DFT results

We ran DFT (PBEsol) on ZrMoN in #129 (-0.5% [110] uniaxial strain) and found that its resistivity at 300 K is 17.5 μΩ cm.

When MgPd5Al4 in P4/mmm is calculated with DFT (r2SCAN), the resistivity at 300 K is 8.2 μΩ cm.

We ran DFT (PBEsol) on VTa2B2 in #127 and found that its resistivity at 300 K is 8.8 μΩ cm.

When TaPdGe in P-6m2 is calculated with DFT (PBEsol), the resistivity at 300 K is 48.0 μΩ cm.

We ran DFT (r2SCAN) on Mg2Si in #129 and found that its resistivity at 300 K is 42.5 μΩ cm.

We ran DFT (r2SCAN) on Rh3Al in #139 (in the Ag3Al lattice) and found that its resistivity at 300 K is 176.6 μΩ cm.

We ran DFT (PBEsol) on Zr4CN2 in #119 (in the Nb4CN2 lattice) and found that its resistivity at 300 K is 36.2 μΩ cm.

We ran DFT (r2SCAN) on HfMoB4 in Immm and found that its resistivity at 300 K is 17.1 μΩ cm.